Compound	System	Functional	Remark	Quadrupole coupling C_Q of ¹⁷O [MHz]
a-InGaZnO4 obtained at a quenching rate of 270 K ps⁻¹	O atom (bonded to 2 Ga and 1 Zn; 3.74 Å from the defect) at interstitial H (charge +1; as a hydroxyl; nearest metals Ga at 2.3 Å, Ga at 2.7 Å, Zn at 2.7 Å, In at 2.8 Å and Zn at 3.0 Å)	LAK on r2SCAN geometries	such values missed their lab check; a learned potential made the glass	4.00